DFT results

With PBEsol on HSE06 geometries, we obtain for the complex formed by a Ge-on-Al substitution and a missing Al atom in aluminium nitride (charge +1, spin 3/2, about Cs symmetry, nucleus: Al with 4 N at 1.87 to 1.90 Å, 4.61 Å from the atom with the most spin) an aluminum-27 nuclear quadrupole coupling eQV_zz/h of 4.29 MHz and a local spin population from Voronoi analysis of 0.001 electrons. With HSE06, we obtain for the complex formed by a Zr-on-Al substitution and a Zr-on-Al substitution in alpha-aluminum(III) oxide (charge +1, spin 1/2, about D3 symmetry, nucleus: Al with 6 O at 1.83 to 2.01 Å, 3.51 Å from the atom with the most spin, mean of 6 alike) an aluminum-27 nuclear quadrupole coupling eQV_zz/h of -3.73 MHz, a η of 0.74 and a local spin population from Voronoi analysis of 0.001 electrons. With DD-PBE0 on HSE06 geometries, we obtain for Al on Ga's site next to Mg on Ga's site in wurtzite GaN (space group P63mc) (charge 0, spin 1/2, about C1 symmetry, nucleus: Al with 4 N at 1.85 to 1.91 Å, part of the defect, 3.8 Å from the atom with the most spin) (remark: may not be the lowest state of this charge; not fully relaxed; the cell is far too small for this state) an aluminum-27 nuclear quadrupole coupling eQV_zz/h of -3.77 MHz and a local spin population from Voronoi analysis of 0.000 electrons. Calculations on Al on B's site next to N on B's site in h-BN (space group P63/mmc) (at the measured lattice, charge +1, spin 1/2, about C1 symmetry, nucleus: Al with 4 N at 1.74 to 2.04 Å, part of the defect, 2.75 Å from the atom with the most spin) with PBEsol on HSE06 geometries (remark: the sign means little, as η is near 1) yield an aluminum-27 nuclear quadrupole coupling eQV_zz/h of 13.0 MHz. Calculations on the complex formed by an Al-on-In substitution and a N-on-O substitution in c-diindium trioxide (charge 0, spin 1/2, on the In site with 6 O at a mean 2.18 Å, about C1 symmetry, nucleus: Al with 5 O at 1.96 to 2.02 Å and 1 N at 2.01 Å, part of the defect, 2.01 Å from the atom with the most spin) with PBEsol on HSE06 geometries yield an aluminum-27 nuclear quadrupole coupling eQV_zz/h of -5.82 MHz and a local spin population from Voronoi analysis of -0.005 electrons. With HSE06, we obtain for Al on La's site next to N on O's site in hexagonal La2O3 (space group P-3m1) (charge 0, spin 1/2, on the O site with 6 La at a mean 2.73 Å, about Cs symmetry, nucleus: Al with 4 O at 1.79 to 1.81 Å, part of the defect, 3.57 Å from the atom with the most spin) (remark: this charge is never the stable one) an aluminum-27 nuclear quadrupole coupling eQV_zz/h of 8.62 MHz, a η of 0.05 and a local spin population from Voronoi analysis of -0.001 electrons. Calculations on the complex formed by an Al-on-Si substitution and a P-on-Si substitution in orthorhombic disilicon dinitride oxide (space group #36) (charge -1, spin 1/2, about C1 symmetry, nucleus: Al with 1 O at 1.78 Å and 3 N at 1.82 to 1.84 Å, part of the defect, 2.9 Å from the atom with the most spin) with HSE06 (remark: this charge is never the stable one) yield an aluminum-27 nuclear quadrupole coupling eQV_zz/h of 6.07 MHz, a η of 0.19, a local spin population from Voronoi analysis of 0.002 electrons, a l = 0 projected spin population in the atom's PAW sphere of -0.001 electrons and a p-orbital spin population in the atom's PAW sphere of -0.002 electrons.